When a Ge–F defect pair (Ge_Ga–F_i) in wurtzite gallium nitride (charge +1, spin 1/2, about C1 symmetry, nucleus: Ga with 4 N at 1.95 to 1.97 Å, 2.65 Å from the atom with the most spin) is calculated with PBEsol on HSE06 geometries (remark: this charge is never the stable one), the ⁶⁹Ga nuclear quadrupole coupling eQV_zz/h is -2.98 MHz and the spin density integrated over the atom's Voronoi cell is 0.001 electrons.